DFT results

Calculations on InAlTe<sub>3</sub> (space group Cc) with DFT-r2SCAN yield a mean electron effective mass of 0.27 m_e.

Calculations on a Zr<sub>2</sub>VSi<sub>2</sub>(100) slab (space group P4/mbm) (13.3 Å thick film) with DFT-r2SCAN yield a surface energy of 2.22 J/m2.